Relaxed structures from a DFT study of interstitial Zn at the As core of the Frank partial of vacancy type in GaAs (F-43m)

They can include metastable forms and reference structures, such as a clean host or a free molecule. Learned potentials proposed many of the starting structures, and made any amorphous part.

The defect in the dipole's cell (As308Ga308Zn, charge -1, net moment 0.8 μB), relaxed in r2SCAN:
617
Lattice="21.3215 -21.2769 -1.8854 20.0624 21.2769 1.9412 0 0 16.0337" pbc="T T T"
Ga 10.319 -3.643 -0.146
Ga 23.972 -14.356 0.047
As 24 -11.89 0.045
As 17.016 -11.657 0.038
Ga 26.329 -11.063 0.031
Ga 19.363 -10.967 0.046
Ga 12.434 -10.4 0.032
As 26.31 -8.598 0.041
As 19.394 -8.517 0.036
As 12.447 -7.948 0.011
Ga 21.717 -7.772 0.043
Ga 28.545 -7.603 0.027
Ga 14.826 -7.434 0.035
Ga 7.883 -6.629 0.003
As 21.719 -5.325 0.036
As 28.512 -5.196 0.034
As 14.868 -5.014 0.042
Ga 24.018 -4.557 0.038
Ga 17.202 -4.364 0.039
As 7.937 -4.163 -0.017
Ga 30.557 -3.877 0.048
Ga 3.369 -2.984 -0.006
Ga 37.644 -2.86 0.05
As 24.108 -2.12 0.027
As 17.225 -1.943 0.021
Ga 29.544 -1.696 0.03
Ga 19.545 -1.199 0.034
Ga 26.367 -1.226 0.017
As 3.529 -0.506 -0.016
As 37.712 -0.364 0.032
As 19.112 -18.354 0.071
Ga 21.502 -17.595 0.071
As 21.606 -15.131 0.055
Ga 16.957 -14.118 0.052
As 33.073 -7.443 0.073
Ga 35.278 -6.262 0.073
As 35.284 -3.736 0.058
Ga 12.779 -0.891 0.27
As 12.799 1.48 0.798
As 11.565 4.803 1.609
As 25.577 14.05 1.949
As 21.053 17.55 1.938
As 13.557 -11.35 2.026
Ga 15.919 -10.756 2.047
As 22.86 -8.603 2.047
As 15.949 -8.317 2.038
Ga 25.17 -7.782 2.047
Ga 18.289 -7.651 2.044
As 8.974 -7.576 2.014
Ga 11.333 -6.988 2.005
As 25.161 -5.328 2.043
As 18.319 -5.214 2.04
As 11.345 -4.518 1.972
Ga 20.628 -4.477 2.046
Ga 27.413 -4.384 2.038
As 4.513 -3.853 2.001
Ga 6.905 -3.187 2.006
As 20.698 -2.038 2.028
As 27.729 -1.953 2.032
Ga 23.003 -1.263 2.034
As 7.136 -0.673 2.026
As 34.063 -0.307 2.029
Ga 4.803 0.296 1.983
Ga 38.963 0.443 2.027
Ga 31.872 0.992 2.018
As 22.997 1.166 2.047
Ga 25.299 1.948 2.032
Ga 18.533 2.09 2.049
As 4.966 2.8 1.966
As 32.155 3.473 2.006
Ga 7.374 3.584 1.998
Ga 34.543 4.023 2.005
As 25.292 4.356 2.014
As 18.51 4.52 2.006
Ga 27.639 4.925 2.008
Ga 13.981 5.271 1.967
Ga 20.804 5.298 2.007
As 7.364 6.169 1.987
As 34.659 6.506 1.987
As 27.723 7.357 1.99
As 14.087 7.673 2.032
As 20.843 7.736 1.992
Ga 30.104 7.862 1.987
Ga 23.158 8.477 1.989
Ga 16.332 8.587 2.014
As 9.526 10.062 1.96
As 30.128 10.317 1.968
As 23.193 10.919 1.973
As 16.313 11.028 1.982
Ga 11.691 11.343 1.985
Ga 25.535 11.605 1.968
Ga 18.617 11.86 1.976
As 18.644 14.315 1.957
Ga 20.986 15.093 1.952
As 22.684 -18.418 2.08
Ga 17.943 -17.502 2.073
As 25.12 -15.156 2.073
As 18.076 -15.025 2.058
Ga 20.441 -14.292 2.059
Ga 27.459 -14.295 2.083
As 20.501 -11.83 2.05
As 27.484 -11.787 2.069
Ga 22.841 -11.063 2.051
Ga 29.672 -10.566 2.08
As 29.754 -8.11 2.068
Ga 31.894 -6.763 2.074
As 31.885 -4.254 2.06
Ga 13.752 -4.186 2.053
Ga 34.057 -2.931 2.053
Ga 16.159 -1.102 2.054
As 16.274 1.3 2.076
Ga 9.437 7.607 2.11
As 13.829 -1.795 2.196
As 12.607 1.728 3.287
As 17.506 17.588 3.942
Ga 19.878 18.386 3.937
As 19.982 20.863 3.911
Ga 12.448 -10.42 4.019
As 19.405 -8.523 4.05
As 12.47 -7.974 3.984
Ga 14.843 -7.438 4.048
Ga 7.877 -6.651 4.023
As 14.884 -5.017 4.047
Ga 17.217 -4.353 4.041
As 7.925 -4.181 4.016
Ga 10.296 -3.645 4.05
Ga 3.36 -2.968 3.994
As 24.114 -2.126 4.046
As 17.312 -1.932 4.033
Ga 29.539 -1.694 4.014
Ga 19.605 -1.184 4.035
Ga 26.373 -1.234 4.046
Ga 12.691 -0.616 4.009
As 3.49 -0.482 3.961
As 37.708 -0.362 4.029
Ga 1.157 0.385 3.967
As 30.531 0.501 4.029
Ga 35.361 0.509 4.02
Ga 21.853 2.01 4.045
Ga 14.963 2.091 3.95
As 8.596 2.839 3.993
As 35.62 3.038 4.012
Ga 3.758 3.643 3.967
As 28.728 4.113 4.032
As 21.895 4.444 4.021
Ga 10.737 4.453 3.985
As 15.101 4.501 3.982
Ga 31.119 4.474 4.023
Ga 24.203 5.188 4.031
Ga 17.369 5.339 3.997
As 31.213 6.93 3.997
Ga 33.581 7.47 3.992
As 24.267 7.616 3.994
As 17.449 7.772 4.01
Ga 12.812 8.231 4.022
Ga 26.608 8.272 3.974
Ga 19.741 8.577 4.004
As 12.874 10.689 3.993
As 26.646 10.703 3.967
As 19.756 11.025 3.982
Ga 29.022 11.246 3.972
Ga 15.115 11.756 3.985
Ga 22.08 11.789 3.976
As 15.147 14.24 3.964
As 22.128 14.243 3.959
Ga 24.483 14.956 3.957
Ga 17.467 15.117 3.959
As 19.107 -18.355 4.082
Ga 21.496 -17.594 4.085
As 21.585 -15.131 4.075
Ga 23.938 -14.351 4.08
Ga 16.963 -14.128 4.066
As 23.976 -11.887 4.071
As 17.025 -11.667 4.055
Ga 19.373 -10.974 4.06
Ga 26.289 -11.045 4.079
As 26.294 -8.584 4.067
Ga 21.727 -7.778 4.057
Ga 28.517 -7.569 4.076
As 33.072 -7.437 4.083
Ga 35.278 -6.26 4.077
As 21.732 -5.33 4.052
As 28.494 -5.171 4.061
Ga 24.031 -4.564 4.055
Ga 30.552 -3.875 4.066
As 35.28 -3.734 4.056
Ga 37.639 -2.858 4.055
Ga 8.329 0.215 4.069
As 26.388 1.147 4.052
As 19.558 1.25 4.081
As 10.653 6.978 4.081
As 10.369 -1.218 4.698
Ga 28.607 1.825 4.794
As 13.9 -1.624 5.872
As 11.948 3.586 5.939
As 21.047 17.548 5.942
As 13.557 -11.35 6.032
As 8.984 -7.59 6.025
Ga 11.374 -7.113 6.002
As 18.318 -5.215 6.046
As 11.421 -4.687 5.955
Ga 13.761 -4.06 6
As 4.487 -3.849 6.001
Ga 6.864 -3.155 6.003
Ga 16.225 -1.034 6.015
As 6.949 -0.602 5.968
As 34.129 -0.336 6.039
Ga 4.674 0.342 5.978
Ga 38.948 0.442 6.035
Ga 31.934 0.871 6.029
Ga 25.203 1.91 6.043
As 4.941 2.83 5.979
As 32.154 3.409 6.015
Ga 7.353 3.659 5.983
Ga 34.531 4.01 6.015
As 25.323 4.338 6.021
As 18.462 4.52 6.024
Ga 13.865 5.085 6.003
Ga 27.658 5.055 6.013
Ga 20.769 5.279 6.021
As 7.325 6.221 5.983
As 34.662 6.494 5.998
As 14.008 7.524 6
As 27.707 7.45 5.998
Ga 9.44 7.608 6.025
As 20.853 7.721 6.003
Ga 30.106 7.873 5.995
Ga 16.254 8.514 6.001
Ga 23.164 8.472 6
As 9.517 10.075 5.985
As 30.138 10.322 5.979
As 23.192 10.912 5.982
As 16.288 10.975 5.984
Ga 11.677 11.351 5.988
Ga 25.538 11.578 5.979
Ga 18.595 11.835 5.981
As 25.575 14.029 5.963
As 18.633 14.297 5.964
Ga 20.975 15.087 5.959
As 22.679 -18.418 6.094
Ga 17.944 -17.503 6.088
As 25.116 -15.153 6.094
As 18.077 -15.026 6.079
Ga 20.441 -14.293 6.087
Ga 27.454 -14.294 6.103
As 20.501 -11.83 6.074
As 27.484 -11.786 6.094
Ga 22.841 -11.063 6.086
Ga 15.919 -10.757 6.058
Ga 29.676 -10.572 6.115
As 22.86 -8.603 6.072
As 15.952 -8.316 6.051
As 29.754 -8.114 6.089
Ga 25.17 -7.783 6.083
Ga 18.292 -7.651 6.051
Ga 31.892 -6.761 6.088
As 25.163 -5.329 6.07
Ga 20.626 -4.476 6.053
Ga 27.414 -4.384 6.079
As 31.885 -4.248 6.073
Ga 34.073 -2.946 6.063
As 20.696 -2.04 6.051
As 27.744 -1.954 6.061
Ga 22.996 -1.269 6.051
As 22.922 1.16 6.057
As 16.005 1.364 6.081
Ga 18.342 2.093 6.052
As 10.367 -1.262 7.226
Ga 28.61 1.826 7.266
Ga 12.751 -0.724 7.759
Ga 10.301 -3.686 7.878
Ga 8.319 0.181 7.885
As 10.687 6.884 7.925
As 17.501 17.588 7.947
Ga 19.873 18.389 7.941
As 19.971 20.867 7.917
Ga 12.452 -10.438 8.039
As 12.476 -7.998 8.015
Ga 14.83 -7.385 8.028
Ga 7.873 -6.646 8.022
As 14.86 -4.945 8.021
Ga 17.204 -4.338 8.034
As 7.918 -4.178 7.995
Ga 3.348 -2.97 8.002
As 17.273 -1.914 8.033
Ga 19.573 -1.179 8.048
Ga 26.367 -1.226 8.049
As 3.453 -0.483 7.976
Ga 1.135 0.386 7.987
As 30.533 0.501 8.03
As 26.395 1.154 8.03
As 8.579 2.809 7.975
As 35.621 3.037 8.023
Ga 3.753 3.647 7.985
As 28.73 4.121 7.999
Ga 10.743 4.309 7.976
As 15.054 4.449 8.047
As 21.883 4.441 8.027
Ga 31.123 4.475 8.003
Ga 24.195 5.182 8.005
Ga 17.331 5.305 8.041
As 31.215 6.93 7.999
Ga 33.583 7.47 7.995
As 24.261 7.611 8.009
As 17.429 7.745 7.998
Ga 12.813 8.199 7.985
Ga 26.605 8.263 8.02
Ga 19.723 8.561 7.996
As 12.878 10.664 7.975
As 26.642 10.694 7.993
As 19.746 11.012 7.984
Ga 29.019 11.235 7.984
Ga 15.112 11.748 7.98
Ga 22.072 11.781 7.981
As 15.144 14.236 7.967
As 22.119 14.237 7.965
Ga 24.473 14.955 7.959
Ga 17.464 15.115 7.964
As 19.112 -18.356 8.095
Ga 21.502 -17.594 8.101
As 21.606 -15.132 8.098
Ga 23.972 -14.356 8.118
Ga 16.958 -14.12 8.08
As 23.999 -11.89 8.099
As 17.018 -11.658 8.069
Ga 26.327 -11.065 8.127
Ga 19.365 -10.966 8.073
As 26.309 -8.599 8.095
As 19.396 -8.516 8.064
Ga 21.718 -7.771 8.072
Ga 28.542 -7.6 8.119
As 33.076 -7.455 8.084
Ga 35.277 -6.268 8.085
As 21.72 -5.324 8.065
As 28.509 -5.193 8.089
Ga 24.019 -4.556 8.069
Ga 30.556 -3.878 8.086
As 35.282 -3.739 8.072
Ga 37.64 -2.86 8.066
As 24.108 -2.12 8.062
Ga 29.541 -1.695 8.051
As 37.711 -0.363 8.051
Ga 35.363 0.508 8.052
As 19.5 1.255 8.055
Ga 21.81 2.007 8.055
Ga 14.844 2.04 8.205
As 12.46 1.568 8.513
As 13.742 -1.68 9.847
As 11.358 -4.583 9.921
As 7.031 -0.665 9.889
Ga 4.742 0.303 9.944
Ga 9.473 7.543 9.892
As 21.039 17.549 9.948
As 15.929 -8.277 10.049
As 8.979 -7.567 10.031
Ga 11.354 -7.014 9.973
Ga 13.708 -4.09 10.017
As 4.492 -3.858 9.997
Ga 6.881 -3.187 10.009
Ga 16.082 -1.091 9.997
As 34.067 -0.31 10.049
Ga 31.877 0.99 10.038
As 22.976 1.169 10.042
Ga 25.284 1.949 10.039
As 4.957 2.802 9.985
As 32.157 3.472 10.024
Ga 7.372 3.591 9.974
Ga 34.545 4.021 10.025
As 25.289 4.356 10.024
As 18.473 4.505 10.045
Ga 27.638 4.922 10.021
Ga 20.776 5.283 10.033
As 7.362 6.163 9.97
As 34.66 6.505 10.009
As 27.723 7.354 10.008
As 14.075 7.627 9.985
As 20.827 7.723 10.014
Ga 30.105 7.857 10.005
Ga 23.145 8.466 10.008
Ga 16.316 8.562 9.994
As 9.544 10.015 9.992
As 30.134 10.312 9.99
As 23.183 10.909 9.989
As 16.306 11.007 9.986
Ga 11.695 11.325 9.976
Ga 25.526 11.594 9.984
Ga 18.609 11.848 9.984
As 25.567 14.038 9.964
As 18.638 14.306 9.969
Ga 20.978 15.09 9.966
As 22.699 -18.425 10.103
Ga 17.942 -17.505 10.096
As 25.191 -15.173 10.119
As 18.074 -15.027 10.085
Ga 20.438 -14.294 10.092
Ga 27.575 -14.344 10.13
As 20.495 -11.83 10.08
As 27.561 -11.83 10.127
As 13.554 -11.348 10.054
Ga 22.833 -11.061 10.089
Ga 15.908 -10.728 10.061
As 22.855 -8.601 10.078
As 29.797 -8.205 10.108
Ga 25.164 -7.778 10.087
Ga 18.276 -7.634 10.059
Ga 31.898 -6.791 10.097
As 25.158 -5.324 10.075
As 18.293 -5.195 10.054
Ga 20.607 -4.467 10.062
Ga 27.407 -4.374 10.079
As 31.896 -4.274 10.079
Ga 34.06 -2.939 10.07
As 20.673 -2.028 10.061
As 27.727 -1.945 10.066
Ga 22.982 -1.26 10.062
Ga 38.959 0.441 10.052
As 16.11 1.31 10.147
Ga 18.408 2.075 10.086
Ga 13.967 5.218 10.07
Ga 29.82 -10.698 10.222
As 11.574 4.663 10.395
Ga 12.302 0.19 10.56
As 10.337 -1.153 11.381
As 10.861 6.779 11.73
Zn 10.331 -3.613 11.884
Ga 8.258 0.056 11.913
As 19.975 20.864 11.94
Ga 12.445 -10.394 12.043
As 12.448 -7.946 12.005
Ga 14.812 -7.376 12.048
Ga 7.883 -6.583 12.026
As 7.962 -4.125 12.007
Ga 3.361 -2.986 12.003
As 17.195 -1.921 12.029
Ga 29.545 -1.699 12.033
As 3.509 -0.506 11.969
Ga 1.179 0.376 11.991
As 30.534 0.499 12.046
Ga 35.363 0.508 12.043
Ga 21.849 2.003 12.042
As 8.502 2.559 11.976
As 35.62 3.038 12.034
Ga 3.78 3.623 11.998
As 28.73 4.115 12.045
As 21.901 4.439 12.03
Ga 31.122 4.475 12.039
Ga 24.21 5.186 12.043
As 31.213 6.932 12.016
Ga 33.582 7.471 12.014
As 24.264 7.616 12.011
As 17.406 7.751 12.024
Ga 12.867 8.27 11.967
Ga 26.608 8.272 11.989
Ga 19.71 8.56 12.02
As 12.885 10.715 11.994
As 26.645 10.704 11.982
As 19.74 11.012 11.996
Ga 29.022 11.255 11.987
Ga 15.123 11.759 11.985
Ga 22.068 11.779 11.991
As 15.154 14.241 11.974
As 22.117 14.234 11.972
Ga 24.473 14.952 11.969
Ga 17.47 15.118 11.972
As 17.506 17.588 11.956
Ga 19.876 18.387 11.953
As 19.115 -18.357 12.101
Ga 21.506 -17.601 12.103
As 21.607 -15.137 12.093
Ga 23.972 -14.362 12.099
Ga 16.953 -14.118 12.081
As 23.993 -11.895 12.088
As 17.01 -11.653 12.067
Ga 26.317 -11.071 12.093
Ga 19.358 -10.964 12.076
As 26.31 -8.602 12.083
As 19.388 -8.513 12.065
Ga 21.71 -7.77 12.074
Ga 28.543 -7.595 12.085
As 33.096 -7.45 12.094
Ga 35.287 -6.261 12.09
As 21.713 -5.323 12.066
As 28.509 -5.192 12.074
As 14.82 -4.939 12.053
Ga 24.012 -4.554 12.071
Ga 17.171 -4.344 12.054
Ga 30.56 -3.88 12.079
As 35.288 -3.736 12.072
Ga 37.645 -2.858 12.073
As 24.099 -2.119 12.066
Ga 19.522 -1.192 12.055
Ga 26.361 -1.226 12.066
As 37.713 -0.362 12.055
As 19.548 1.241 12.07
As 26.389 1.153 12.055
Ga 10.961 3.033 12.097
As 15.062 4.467 12.088
Ga 17.356 5.309 12.057
Ga 14.97 2.059 12.194
As 12.628 1.361 12.638
Ga 28.609 1.825 12.804
Ga 11.573 -0.779 13.426
As 11.371 -4.601 13.914
Ga 29.812 -10.689 13.976
As 8.979 -7.563 14.03
Ga 11.358 -7.021 14.017
As 4.482 -3.866 14.018
Ga 6.867 -3.213 13.991
Ga 16.099 -1.087 14.046
As 7.042 -0.713 13.966
Ga 4.749 0.249 13.984
Ga 31.934 0.871 14.046
Ga 25.214 1.912 14.047
As 4.955 2.733 13.998
Ga 7.368 3.446 14.011
As 32.153 3.41 14.033
Ga 34.529 4.014 14.035
As 25.33 4.341 14.033
As 18.514 4.509 14.044
Ga 27.665 5.059 14.027
Ga 20.809 5.285 14.036
As 7.454 5.952 14.008
As 34.655 6.5 14.022
As 27.709 7.456 14.013
As 13.971 7.603 14.027
As 20.846 7.727 14.02
Ga 30.108 7.883 14.012
Ga 16.247 8.536 14.021
Ga 23.162 8.479 14.015
As 9.788 9.726 13.99
As 30.136 10.336 13.996
As 23.193 10.919 13.997
As 16.283 10.992 14.001
Ga 11.641 11.337 13.993
Ga 25.541 11.591 13.992
Ga 18.593 11.839 13.997
As 25.584 14.041 13.972
As 18.632 14.299 13.98
Ga 20.975 15.083 13.975
As 21.046 17.543 13.956
As 22.698 -18.426 14.108
Ga 17.943 -17.502 14.099
As 25.188 -15.175 14.085
As 18.074 -15.024 14.085
Ga 20.438 -14.293 14.088
Ga 27.568 -14.34 14.091
As 20.496 -11.829 14.079
As 27.557 -11.827 14.068
As 13.543 -11.328 14.059
Ga 22.834 -11.06 14.083
Ga 15.906 -10.74 14.066
As 22.856 -8.6 14.075
As 15.927 -8.296 14.05
As 29.795 -8.197 14.068
Ga 25.166 -7.779 14.075
Ga 18.272 -7.645 14.066
Ga 31.897 -6.784 14.087
As 25.16 -5.324 14.071
As 18.289 -5.209 14.056
Ga 20.602 -4.478 14.066
Ga 27.412 -4.378 14.07
As 31.896 -4.267 14.083
Ga 13.722 -4.123 14.107
Ga 34.075 -2.954 14.077
As 20.655 -2.042 14.057
As 27.745 -1.949 14.061
Ga 22.966 -1.268 14.062
As 34.126 -0.34 14.057
Ga 38.967 0.44 14.059
As 22.934 1.16 14.051
Ga 18.465 2.078 14.092
As 11.472 4.284 14.083
Ga 13.819 5.18 14.05
Ga 9.951 6.215 14.058
As 13.745 -1.708 14.194
As 16.158 1.314 14.161
Ga 28.607 1.828 15.278
As 10.45 -1.188 15.62
As 19.999 20.865 15.946
Ga 8.29 0.051 15.983
Ga 1.19 0.375 16.01
As 30.529 0.503 16.044
As 26.393 1.155 16.043
As 8.543 2.547 16.047
As 35.621 3.037 16.038
Ga 3.776 3.62 15.989
As 28.729 4.123 16.016
As 21.912 4.441 16.043
As 15.112 4.524 16.01
Ga 31.121 4.478 16.02
Ga 24.217 5.189 16.023
Ga 17.395 5.345 16.03
As 31.211 6.935 16.015
Ga 33.576 7.486 16.017
As 24.268 7.619 16.022
As 17.425 7.778 16.023
Ga 26.61 8.274 16.035
Ga 19.725 8.577 16.016
As 12.888 10.747 16.003
As 26.645 10.706 16.007
As 19.747 11.023 16.003
Ga 29.019 11.261 15.997
Ga 15.129 11.777 16.01
Ga 22.074 11.784 15.999
As 22.119 14.235 15.982
As 15.156 14.256 15.988
Ga 24.472 14.949 15.97
Ga 17.474 15.126 15.984
As 17.512 17.595 15.966
Ga 19.888 18.388 15.962
Ga 35.363 0.508 16.066
As 19.598 1.234 16.076
Ga 21.885 2.004 16.072
Ga 11.02 3.017 16.073
Ga 12.887 8.315 16.078
Ga 15.076 2.134 16.19
As 10.856 6.884 16.33
